- NH2 on the bare (11-20) face of 4H-SiC, coverage 0.93 per nm², intact: r2SCAN+rVV10 (remark: this method missed its lab check) E_slab+ads − E_slab − E_ads,free -3.45 eV
- amorphous In-Zn oxide (In:Zn = 1:3), In atom (bonded to 5 O and 1 H; to 6 O without the defect; 2.20 Å from the defect) at an O vacancy holding one H (charge +1; as H on metal; the missing O was bonded to 1 In and 3 Zn; nearest metals Zn at 1.7 Å, Zn at 2.2 Å, In at 2.2 Å, Zn at 2.5 Å and Zn at 3.2 Å): LAK on r2SCAN geometries (remark: such values missed their lab check, which had only other elements; a learned potential made the glass; the sign means little, as η is near 1) C_Q(¹¹⁵In) 220 MHz
- SiH3(NMe2) adsorbed on α-cristobalite SiO2(101) with 4.9 OCH3 per nm², coverage 0.61 per nm², reacted: split into SiH3 (on O) and C3H9N (with CH3 from the surface, unbound), 1 Si-N bond opened: ωB97M-V//r2SCAN+rVV10 (remark: not checked against measurements; other products may be lower) reactive chemisorption energy, gas-phase reference (negative = exothermic) -1.67 eV
- hydroxylated bixbyite Y2O3(111), with 3.1 bridging OH per nm², Cl atom (in ClMoO2; bonded to Mo, and to Y of the surface) of reacted MoO2Cl2 (split into ClMoO2 (on O and Y) and Cl (on Y)), coverage 0.52 per nm²: r2SCAN ΔSCF on r2SCAN+rVV10 geometries (remark: not checked against measurements; other products may be lower) Cl 2p3/2 core-level shift (CLS) from the line of Cl bound to Mo in gas-phase MoO2Cl2 -3.92 eV, initial-state contribution to the Cl 2p3/2 core-level shift relative to Cl bonded to Mo in gas-phase MoO2Cl2 -2.79 eV, final-state component ΔE_final of the Cl 2p3/2 shift from Cl bonded to Mo in MoO2Cl2 gas -1.13 eV
- dissociation of adsorbed CH3CH2I into adsorbed CH2CH2I and H on Co(0001): RPBE//rev-vdW-DF2 (remark: the path may rise further; only an estimate, as no saddle converged; a reactant or product has no intact minimum; further bonds break past the saddle) activation barrier relative to the adsorbed reactant 0.42 eV, transition-state energy referenced to the vapor-phase reactant 0.27 eV
- adsorbate-free Ni(111) surface, ordered monolayer of the phosphonic acid C7H9O3P (R-PO(OH)2 → RPO3H* + ½ H2, R = benzyl), 4.81 molecules per nm², 2 per cell: optB88-vdW on rev-vdW-DF2 geometries (remark: not checked against measurements; noisy by about 0.05 eV) work function of the surface without the monolayer 5.39 eV
- a-TiSi2O6, reaction Ti-O + NH3 → Ti-NH2 + H-O of one molecule with one Ti-O bond, at one 1.79 Å bond picked as typical, with the attacked Ti bonded to 5 O, and the leaving O to 2 Ti at an angle of 120° to the bond: r2SCAN+rVV10 (remark: a learned potential made the glass; the attacked bond doesn't fully break; a higher saddle may lie on the way) ΔZPE‡ relative to the separated gas molecule and glass host 0.01 eV
- hexagonal cadmium selenide, substitutional Rh impurity at the Cd site: r2SCAN+rVV10 with HSE06 band edges (remark: spin-orbit coupling matters here, and is left out; less sure for a partly filled d or f shell; a charge may not be stable) (+2/+1) level relative to the valence band maximum 0.06 eV, (+2/+1) level's depth below the conduction band minimum 1.52 eV